Calculated properties

| Compound | Symmetry | Case | Theory | Remark | Result | lab value |
|---|---|---|---|---|---|---|
| FeHf2ZrN5 (iron hafnium zirconium nitride) | #63 | - | r²SCAN | - | magnetic moment 0.00 μB/atom | - |
| intermetallic YPtAuCd | #216 | compare: mixture | BEEF-vdW | - | formation energy in BEEF-vdW -0.762 eV per atom; spread of the formation energy over BEEF-vdW's ensemble 0.108 eV per atom; spread of the energy above the mixture of its competing phases 31 meV per atom; share of the ensemble in which it lies below the mixture of its competing phases 52 % | - |
| Sr5CaRu3H18 | P3m1 | - | r²SCAN | - | formation energy -0.70 eV/atom | - |
| Ba3MgTe4 (barium magnesium telluride) | #62 | - | r²SCAN | - | theoretical band gap 1.99 eV | - |
| In4As3P | P-43m | - | r2SCAN+rVV10 | - | density 5.41 g/cm³; energy above competing phases 3 meV/atom; cohesive energy 3.27 eV/atom | - |
| In4GeSb2Te | #121 | - | r2SCAN+rVV10 | - | formation energy -0.20 eV/atom | - |
| ZnGa(CN2)N | #26 | - | r2SCAN+rVV10 | - | density 4.53 g/cm³; cohesive energy 4.78 eV/atom | - |
| Y4CN2 | #166 | - | r2SCAN+rVV10 | - | formation energy -1.28 eV/atom | - |
| SbAs | R-3m | - | r2SCAN+rVV10 | - | shear modulus 29 GPa; Young's modulus 71 GPa | - |
| Na3AcBi2Se4S2 | #12 | light: 520, lifetime: 1, gap: HSE06, bands: semilocal | HSE06, with r2SCAN's spin-orbit correction | - | theoretical band gap in the cell 2.05 eV | - |
| Ba11Ir3O18(O2)2 | #20 | - | r²SCAN | - | largest atomic moment 1.13 μB; magnetisation 0.00 T; lead of parallel spins over the best other order -22 meV per magnetic atom | - |
| MnGeS3 | #194 | - | r2SCAN+rVV10 | - | magnetic moment 0.00 μB/atom | - |
| Bi2Pa2NpHfO12 | Cm | - | HSE06 | the magnetic order is undecided | magnetic moment 0.17 μB/atom | - |
| TaMo2O6 | P42nm | - | HSE06 | - | volume 11.6 Å³/atom | - |
| VC7S2 | P3 | - | r²SCAN | the magnetic order is undecided | largest atomic moment 0.95 μB; magnetisation 0.09 T; size of the spin polarisation at Fermi level 50 %; lead of parallel spins over the best other order 0.0 meV per magnetic atom | - |
| LiLuO2 | I41/amd | - | DD-RSH-CAM with spin-orbit coupling | - | theoretical band gap 7.50 eV | - |
| BaMnF6 | R-3m | - | r2SCAN+U | the magnetic order is undecided | magnetic moment 0.38 μB/atom | - |
| Na3Cu3O4 (sodium copper oxide) | #2 | - | r2SCAN+U | - | formation energy -1.15 eV/atom | - |
| intermetallic Th2Fe2In (1 3 1) | #65 | - | r²SCAN | - | work function 3.51 eV | - |
| InMoO | P-3 | - | r²SCAN | - | volume 17.4 Å³/atom | - |
| Mg2Rh2O5 | Pbam | - | r²SCAN | - | density 6.19 g/cm³; cohesive energy 4.95 eV/atom | - |
| Si(SO4)2 | #148 | - | r2SCAN+rVV10 | - | density 2.99 g/cm³; cohesive energy 4.79 eV/atom | - |
| calcium chloride | #225 | - | r²SCAN | - | theoretical least direct gap 5.36 eV | CaCl2 (Pnnm): band gap 10.5 eV (single crystal, XPS and quantum yield) |
| ZnGeO2 | #7 | - | r²SCAN | - | density 4.85 g/cm³; energy above competing phases 48 meV/atom; cohesive energy 4.24 eV/atom | - |